Computed values

Crystal  Case  Functional  Remark  Thermochemical threshold at 0 K [eV]
appearance of H⁺ from gaseous GeH₃Cl under electron impact (co-products: GeH₂Cl + 2 e⁻)  -  B2GP-PLYP-D3(BJ)//ωB97X-D3(BJ)  not checked against measurements  17.03
the gas-phase dissociative electron attachment e⁻ + BMe2(OtBu) → BMe2⁻ + OtBu  -  PBE0-D3(BJ)//ωB97X-D3(BJ)  not checked against measurements  5.66
EI fragmentation BH(NH₃) + e⁻ → [NH₃]⁺ + BH + 2e⁻ (gas phase)  -  PBE0-D3(BJ)//ωB97X-D3(BJ)  not checked against measurements; a ground state's spin is unsure  10.87
dissociative electron attachment to gas-phase PH₂(OH) producing PH₂⁻ and OH  -  ωB97M-V//ωB97X-D3(BJ)  not checked against measurements  2.59
appearance of Cl⁺ from gaseous SiH₂ClI under electron impact (co-products: SiH₂I + 2 e⁻)  -  r²SCAN-D4//ωB97X-D3(BJ)  not checked against measurements  17.49
gas-phase dissociative ionization e⁻ + GeMe3(NSi2H6) → GeMe3⁺ + NSi2H6 + 2 e⁻  -  r²SCAN-D4//ωB97X-D3(BJ)  not checked against measurements  10.24
gas-phase dissociative electron attachment e⁻ + CF3COMe → CF3CO + CH3⁻  parent molecule: 1,1,1-trifluoroacetone  PBE0-D3(BJ)//ωB97X-D3(BJ)  not checked against measurements  3.83
the gas-phase dissociative ionization e⁻ + InH2Br → InH2⁺ + Br + 2 e⁻  -  CCSD(T)//ωB97X-D3(BJ)  not checked against measurements  10.34
gas-phase ion-pair formation e⁻ + GeHMeCl → GeMeCl⁺ + H⁻ + e⁻  -  ωB97M-V//ωB97X-D3(BJ)  not checked against measurements  9.79
the gas-phase dissociative ionization e⁻ + GaCl2(OH) → GaCl2⁺ + OH + 2 e⁻  -  PBE0-D3(BJ)//ωB97X-D3(BJ)  not checked against measurements  12.24
dipolar dissociation (DD) channel e⁻ + MoBr(CO)₂ → Br⁻ + [Mo(CO)₂]⁺ + e⁻ (gas phase)  -  r²SCAN-D4//ωB97X-D3(BJ)  not checked against measurements; a ground state's spin is unsure  7.75
gas-phase dissociative ionization e⁻ + GaMe2(NEtMe) → GaMe2⁺ + NEtMe + 2 e⁻  -  ωB97M-V//ωB97X-D3(BJ)  not checked against measurements  9.25
gas-phase dissociative ionization e⁻ + Zr(tBu)Cl3 → ZrCl3 + tBu⁺ + 2 e⁻  -  PBE0-D3(BJ)//ωB97X-D3(BJ)  not checked against measurements  9.28
dissociative electron attachment to gas-phase AsOBr₃ yielding O⁻ and AsBr₃  -  PBE0-D3(BJ)//ωB97X-D3(BJ)  not checked against measurements  1.55
dissociative ionization of gaseous TiCl₃(NH₃) to TiCl₃⁺ + NH₃ + 2e⁻ by electron impact  -  CCSD(T)//ωB97X-D3(BJ)  not checked against measurements; some of this molecule's thresholds have a large triples correction  10.16
gas-phase ion-pair formation e⁻ + InH(NEtMe) → In(NEtMe)⁺ + H⁻ + e⁻  -  r²SCAN-D4//ωB97X-D3(BJ)  not checked against measurements  7.22
gas-phase dissociative electron attachment e⁻ + WCl5(NHMe2) → WCl5⁻ + HNMe2  -  r²SCAN-D4//ωB97X-D3(BJ)  not checked against measurements  -1.83
gas-phase dissociative ionization e⁻ + Zr(MeCp)2Me(OMe) → Zr(MeCp)2Me⁺ + OCH3 + 2 e⁻  -  B2GP-PLYP-D3(BJ)//ωB97X-D3(BJ)  not checked against measurements  9.98
appearance of Br⁺ from gaseous WOBr₃ under electron impact (co-products: WOBr₂ + 2 e⁻)  -  B2GP-PLYP-D3(BJ)//ωB97X-D3(BJ)  not checked against measurements; a ground state's spin is unsure  15.04
gas-phase ion-pair formation e⁻ + IrMe(CO)3 → Ir(CO)3⁻ + CH3⁺ + e⁻  -  PBE0-D3(BJ)//ωB97X-D3(BJ)  not checked against measurements  10.14
gas-phase ion-pair formation e⁻ + Zr(NH2)2(NMe2) → Zr(NH2)(NMe2)⁺ + NH2⁻ + e⁻  -  CCSD(T)//ωB97X-D3(BJ)  not checked against measurements  9.49
reaction AlHI(g) + e⁻ → AlH⁻(g) + I(g)  -  r²SCAN-D4//ωB97X-D3(BJ)  not checked against measurements  2.13
the gas-phase dissociative electron attachment e⁻ + HfPhCl3 → HfPhCl2 + Cl⁻  -  r²SCAN-D4//ωB97X-D3(BJ)  not checked against measurements  1.83
appearance of Cl⁺ from gaseous TaH₂Cl₃ under electron impact (co-products: TaH₂Cl₂ + 2 e⁻)  -  CCSD(T)//ωB97X-D3(BJ)  not checked against measurements  17.04
dissociative electron attachment to gas-phase Mo(CO)₂(N₂) producing Mo(CO)₂⁻ and N₂  -  CCSD(T)//ωB97X-D3(BJ)  not checked against measurements; some of this molecule's thresholds have a large triples correction  -0.20
the gas-phase dissociative electron attachment e⁻ + GeMeI3 → GeMeI2 + I⁻  -  CCSD(T)//ωB97X-D3(BJ)  not checked against measurements  -0.36
gas-phase dissociative ionization e⁻ + RhMeCl2 → RhMeCl + Cl⁺ + 2 e⁻  -  ωB97M-V//ωB97X-D3(BJ)  not checked against measurements; a ground state's spin is unsure  15.85
gas-phase dissociative ionization e⁻ + AsEt → As⁺ + C2H5 + 2 e⁻  -  ωB97M-V//ωB97X-D3(BJ)  not checked against measurements; an atom's spin-orbit lowering may be too small  11.87
gas-phase dissociative ionization e⁻ + SeH(tBu) → Se(tBu)⁺ + H + 2 e⁻  -  CCSD(T)//ωB97X-D3(BJ)  not checked against measurements  11.66
reaction CoCl₂(C₂H₄)(g) + e⁻ → CoCl(C₂H₄)⁻(g) + Cl(g)  -  PBE0-D3(BJ)//ωB97X-D3(BJ)  not checked against measurements  2.18
dissociative (e,2e) reaction of gas-phase RuCl yielding Ru⁺ and atomic Cl  -  r²SCAN-D4//ωB97X-D3(BJ)  not checked against measurements; an atom's spin-orbit lowering may be too small  11.27
the gas-phase dissociative electron attachment e⁻ + CH3CHF2 → CHF2CH2⁻ (as loosely held pieces) + H  parent molecule: 1,1-difluoroethane  ωB97M-V//ωB97X-D3(BJ)  not checked against measurements  2.55